Simulation summary

triclinic ordered K0.5Na0.5Li3PbO4 [#1] by MACE-MPA-0 (machine-learned potential) -> bulk modulus B0 60 GPa
zinc blende ZnS (110) [#216], film 5.7 angstroms in thickness by HSE06@PBE -> computed minimum direct band gap 3.649 eV; vs measured: bulk ZnS (β, F-43m): band gap 3.6 eV (0 K)
SnS [Pnma], (010) surface, 6.0 Å film by DFT-LDA (remark: doubtful: it includes the strain energy of another functional's geometry) -> surface energy 0.6 J/m^2
hexagonal Tl [#194] by PBEsol+SOC -> DOS within ~0.2 eV of EF 0.423 states/eV per atom, Fermi-surface average of vF 10.33 10⁵ m/s
monoclinic Ga6PAs3Sb2 [#8], S replacing As (6-fold site), 16.7% S doping by DFT (PBE) -> DOS within ~0.4 eV of EF 0.330 states/eV per atom
cubic strontium vanadium rhenium oxide (Sr2VReO6) [#225], N replacing O, 16.7% N doping by DFT (PBE) -> DOS within ~0.4 eV of EF 0.374 states/eV per atom
rhombohedral lead manganese iodide (PbMnI4) [#166], Br replacing I (next to 3 Mn), 1 out of 16 by PBE+D3(BJ) -> total magnetization of the cell 20 μB, max. atomic spin moment ms 4.465 μB
tetragonal CaHBr [#129], atomically thin sheet, 2-layer by r2SCAN+D3(BJ) -> ionization potential (IP) 7.2 eV
rhombohedral chromium zinc telluride (CrZnTe2) [#166], (11-20) surface plane, film 3.9 angstroms in thickness by DFT-LDA (remark: not the ground state) -> net spin moment 1.0 μB per atom
monoclinic lithium scandium tantalum sulfide (LiScTaS4) [#10], Cl replacing S (5-fold site), 12.5% Cl doping by rev-vdW-DF2 -> DOS within ~0.4 eV of EF 0.253 states/eV per atom
orthorhombic Na4SeSO8 [#22] by DFT-LDA -> E_mix (ref. Na2SeO4 and Na2SO4, both Fddd) 3.935 meV/atom
rhombohedral bismuth telluride (Bi2Te3) [#166], atomically thin sheet, 3-layer by HSE03 -> ionization potential (IP) 5.1 eV; vs measured: Bi2Te3 (R-3m): ionisation energy 5.3 eV (photoemission threshold)
trigonal zirconium titanium nitride (ZrTi2N3) [#164], neutral missing N atom (next to 6 Ti), 24-atom supercell, referenced to the pure elements by DFT (PBEsol) (remark: doubtful: it includes the strain energy of another functional's geometry) -> formation energy E_f 3.0 eV
GaScO3 [C2/m] by SevenNet-l3i5 (machine-learned potential) -> V/N 12 Å^3/atom
AgSbTe2 [R-3m], (11-20) surface, 4.3 Å film by DFT (PBEsol) -> ionization potential (IP) 4.3 eV
triclinic Al2Ga4P3As3 [#1] by PBEsol+D3 -> directional harmonic mean hole mass ⟨1/mh*⟩⁻¹ 0.194 m₀
GeBiSbSe4 [R3m] by rev-vdW-DF2 -> formation energy per atom -0.3 eV atom⁻¹
orthorhombic ordered Ga0.4Al0.6As [#44] by GFN1-xTB (tight binding) -> V/N 23 Å^3/atom
cubic Ge3N4 [#220] by DFT (PBE) -> computed largest eigenvalue gap in the neighborhood of the Fermi level 1.922 eV, computed energy of the lowest unoccupied state relative to the highest occupied state 1.922 eV
tetragonal GaIn2NAs2 (100) [#119], film 4.0 angstroms in thickness by PBE+D3(BJ) -> electron affinity (EA) 4.2 eV
face-centered cubic Pd (001), film 21.3 angstroms in thickness by DFT (PBEsol) -> DOS within ~0.2 eV of EF 2.175 states/eV per atom
TiTaO4 [P21/c] by SevenNet-0 (machine-learned potential) -> Debye characteristic temperature from elastic data 480.0 K
CdAl2HfO6 [P-3m1], Ag substituting for Cd, 1 in 4 by DFT (PBE) -> computed largest eigenvalue gap in the neighborhood of the Fermi level 0.849 eV, computed energy of the lowest unoccupied state relative to the highest occupied state 0.000 eV
tetragonal intermetallic FePtNi6 [#123] by DFT-LDA (remark: doubtful: it includes the strain energy of another functional's geometry) -> formation energy per atom 0.0 eV atom⁻¹